Q: What does rev-vdW-DF2 on r2SCAN+rVV10 geometries give for one H2O molecule in amorphous Ta2O5 (at one cell's bottleneck, in a ring of 7 Ta and 7 O atoms, centred 1.98 Å from the nearest atom of the undisturbed glass, closest contact H to O 1.80 Å) (remark: not checked against measurements; a learned potential made the glass; bonds of the glass change; for the intact gas, which may also react with the glass; one of the path's saddles is unconfirmed, so the barrier may be too low; a lower path may be missing)?
A: The bottleneck energy of the easiest permeation path through the glass, relative to the permeant in vacuum is 1.18 eV and the diffusion activation energy E_D (maximum along the most favourable pathway through the glass, measured from the most stable site) is 2.17 eV.

Task: estimate the r2SCAN ΔSCF result for a tin substitutional complexed with a sulfur substitutional in diamond cubic Si (charge +2, atom: S with 3 Si at 2.38 to 2.39 Å and 1 Sn at 2.69 Å, part of the defect) (remark: such values missed their lab check, which had only other elements; one k-point can split like atoms by about 0.3 eV; less sure, as charge may have moved towards the hole).
Answer: S 2p core-level binding energy shift relative to substitutional S on the Si site in charge state 0 1.23 eV and final-state contribution to the S 2p core-level shift relative to S on the Si site in charge state 0 0.16 eV

Task: estimate the LAK on r2SCAN geometries result for an O atom (bonded to 1 In, 1 Ga and 1 Zn at 1.84 to 2.12 Å) in a-In–Ga–Zn–O with cation ratio In:Ga:Zn = 4:1:1 (sample 2, generated by quenching, no defect introduced) (remark: such values missed their lab check; a learned potential made the glass).
Answer: ¹⁷O NMR quadrupolar coupling parameter C_Q 5.12 MHz

Q: What does binary-encounter-Bethe (BEB) theory on Hartree-Fock orbitals with an ωB97M-V threshold give for gaseous B(iPr)Cl2 (name: dichloro(isopropyl)borane) (remark: not checked against measurements)?
A: The 100 eV total electron ionisation (EI) cross-section is 15.0 Å², the 200 eV total electron ionisation (EI) cross-section is 11.8 Å², the 500 eV total electron ionisation (EI) cross-section is 6.86 Å² and the 1000 eV total electron ionisation (EI) cross-section is 4.14 Å².

Task: estimate the r²SCAN result for an O vacancy (charge +1; the missing O was bonded to 3 Ga; nearest metals Ga at 1.7 Å, Ga at 1.7 Å, Zn at 3.1 Å, Ga at 3.3 Å and Zn at 3.3 Å) in a-In–Ga–Zn–O with cation ratio In:Ga:Zn = 1:3:2 (remark: not checked against measurements; a learned potential made the glass; this form is never the stable one in HSE06).
Answer: rms width of the whole ESR spectrum from In, Ga and H hyperfine coupling 79.0 mT, square root of the second central moment of the full EPR spectrum due to In, Ga and H hyperfine interactions without the nucleus contributing most 12.1 mT and fractional spin participation ratio in a supercell of approximately 170 atoms 0.040

Q: What does LAK give for CaAg2Ge2 in I4/mmm (r2SCAN structure)?
A: The ⟨v_F⟩ is 9.28 ×10⁵ m/s.

Task: estimate the transition-state theory on r2SCAN+rVV10 result for the reaction [C4H9S]* + SiH3(NiPr2) → NiPr2* + [C4H9S]SiH3 (SiH3(NiPr2) = (diisopropylamino)silane) at a full inhibitor layer of butanethiol (bound by BuSH → C4H9S* + ½ H2; 5.7 per nm²) on Ru(0001) (clean surface) (A = 1.57 nm², P = 10 Pa) (remark: not checked against measurements; from a constrained structure, not a true saddle; with estimated vibrations).
Answer: log₁₀ of the Arrhenius prefactor for the surface reaction starting from the adsorbed state, in s⁻¹, at 250 °C 12.7 and lg(k/s⁻¹) for the reaction starting from the adsorbed state, 250 °C -47.8

Q: What does ωB97M-V/SMD//B3LYP-D4 with 12 explicit outer waters and a learned potential's vibrations give for the aqueous conversion of [Y(OH)(H2O)7]²⁺ (dodecahedral, singlet) to [Y(OH)(H2O)8]²⁺ (tricapped trigonal prismatic, singlet) (atom balance closed with H2O(liq)) (remark: not checked against measurements; unsure by about 10 kJ/mol)?
A: The standard Gibbs free energy change at 25 °C is 16.0 kJ/mol.